Calculated properties

Sn2Sc6N(111) surface (Fm-3m, No. 225), 20.5 Å thin film by r2SCAN+D3(BJ)-ATM → density of states within about 0.2 eV of the Fermi energy 1.120 states/eV per atom
CoZrGe(100) surface (P4/nmm, No. 129), 13.3 Å thin film by r2SCAN+rVV10 → density of states within about 0.2 eV of the Fermi energy 0.686 states/eV per atom
Sc3BC3 (P4/mmm, No. 123) by r2SCAN+rVV10 → density of states within about 0.2 eV of the Fermi energy 0.267 states/eV per atom
Mg3RhCu2, (110) film, about 9 Å thick, with In for the outermost Mg by r2SCAN meta-GGA (remark: doubtful) → density of states within about 0.2 eV of the Fermi energy 0.363 states/eV per atom
GaPt2Mg4Ge, (11-20)-cut slab, ca. 11 Å thick, in the ordered crystal's own setting by HISS (remark: doubtful) → density of states within about 0.2 eV of the Fermi energy 0.298 states/eV per atom
CuFe4Hf5(101) surface (P4/mmm, No. 123), 12.1 Å thin film by r2SCAN meta-GGA → density of states within about 0.2 eV of the Fermi energy 0.579 states/eV per atom
Zn3Mg4(0001) surface (P63/m, No. 176), 6.9 Å thin film by optB88-vdW → density of states within about 0.2 eV of the Fermi energy 0.368 states/eV per atom
W6V5Ta(001) surface (Immm, No. 71), 19.6 Å thin film by HSE06 hybrid DFT → density of states within about 0.2 eV of the Fermi energy 0.698 states/eV per atom
RhV(100) surface (Cmmm, No. 65), 8.6 Å thin film by r2SCAN meta-GGA → density of states within about 0.2 eV of the Fermi energy 1.061 states/eV per atom
GaYGe(11-20) surface (P3m1, No. 156), 10.3 Å thin film by DFT-LDA (remark: doubtful: the cell's symmetry or starting geometry may have kept it from a lower structure) → density of states within about 0.2 eV of the Fermi energy 0.408 states/eV per atom
Pt2ThB2C(100) surface (I4/mmm, No. 139), 5.7 Å thin film by GGA-PBEsol → density of states within about 0.2 eV of the Fermi energy 0.591 states/eV per atom
Al2FeMn(100) surface (I-4m2, No. 119), 3.6 Å thin film by TASK → density of states within about 0.2 eV of the Fermi energy 0.421 states/eV per atom, spin polarization near the Fermi level -0.81 %, largest local spin magnetic moment μ_spin 3.722 μ_B
L12 TiCo3 (Pm-3m) by r2SCAN meta-GGA (remark: doubtful) → density of states within about 0.2 eV of the Fermi energy 0.817 states/eV per atom, mean carrier speed at the Fermi energy 2.819 10⁵ m/s, spin polarization near the Fermi level -92.64 %, largest local spin magnetic moment μ_spin 1.286 μ_B
L12 InPt3 by HSE06 hybrid DFT → density of states within about 0.2 eV of the Fermi energy 0.611 states/eV per atom, mean carrier speed at the Fermi energy 4.856 10⁵ m/s
TlCo2Se2(101) surface (I4/mmm, No. 139), 10.9 Å thin film by HSE06 hybrid DFT → density of states within about 0.2 eV of the Fermi energy 0.112 states/eV per atom, largest local spin magnetic moment μ_spin 2.182 μ_B
Sn2Ta(101) surface (I4/mcm, No. 140), 6.5 Å thin film by r2SCAN meta-GGA (remark: doubtful: the cells may differ in a second way, such as a distortion that only some of them made, so their differences needn't come from the stated change) → density of states within about 0.2 eV of the Fermi energy 0.633 states/eV per atom
Nb2CN (P3m1), (11-20) surface, 7.7 Å film by r2SCAN+SOC → density of states within about 0.2 eV of the Fermi energy 0.448 states/eV per atom
SrMgIn3 (I-4m2), (100) surface, 4.7 Å film by HISS (remark: doubtful) → density of states within about 0.2 eV of the Fermi energy 0.289 states/eV per atom
Sn2Ir(311) surface (Fm-3m, No. 225), 7.7 Å thin film by r2SCAN meta-GGA → density of states within about 0.2 eV of the Fermi energy 0.694 states/eV per atom
Rh5Cu (C2/m), (100) surface, 11.9 Å film by HSE06 hybrid DFT → density of states within about 0.2 eV of the Fermi energy 0.816 states/eV per atom
SnAg4Pd(010) surface (C2/m, No. 12), 8.5 Å thin film by LDA (VWN) → density of states within about 0.2 eV of the Fermi energy 0.308 states/eV per atom
Hf4AuGeN2 (P-6m2), (11-20) surface, 6.4 Å film by GGA-PBEsol (remark: doubtful) → density of states within about 0.2 eV of the Fermi energy 0.547 states/eV per atom
YAuSi (P63mc) by DFT-LDA → density of states within about 0.2 eV of the Fermi energy 0.440 states/eV per atom
CoScGe(10-10) surface (P-62m, No. 189), 16.5 Å thin film by HSE06 hybrid DFT → density of states within about 0.2 eV of the Fermi energy 0.391 states/eV per atom
Ca2CuAl3 (P63/mmc), (10-10) surface, 14.5 Å film by SCAN+rVV10 → density of states within about 0.2 eV of the Fermi energy 0.455 states/eV per atom
ZnAgSr2(110) surface (P4/mmm, No. 123), 8.2 Å thin film by r2SCAN+SOC (remark: doubtful) → density of states within about 0.2 eV of the Fermi energy 0.761 states/eV per atom
BaZn2AlGe (I4mm), (100) surface, 13.3 Å film by BLYP → density of states within about 0.2 eV of the Fermi energy 0.391 states/eV per atom
CoZrSi(001) surface (Pnma, No. 62), 7.0 Å thin film by DFT-LDA → density of states within about 0.2 eV of the Fermi energy 1.014 states/eV per atom
In3Te(11-20) surface (R-3m, No. 166), 4.1 Å thin film by DFT-LDA (remark: doubtful) → density of states within about 0.2 eV of the Fermi energy 0.367 states/eV per atom
Cu6Pt(10-11) surface (R-3m, No. 166), 6.9 Å thin film by r2SCAN+D3(BJ) → density of states within about 0.2 eV of the Fermi energy 0.299 states/eV per atom
TaHf4N4(001) surface (I4/m, No. 87), 4.5 Å thin film by r2SCAN+SOC → density of states within about 0.2 eV of the Fermi energy 0.471 states/eV per atom
SrAgCu (P-6m2), (11-20) surface, 8.9 Å film by GGA-PBEsol → density of states within about 0.2 eV of the Fermi energy 0.448 states/eV per atom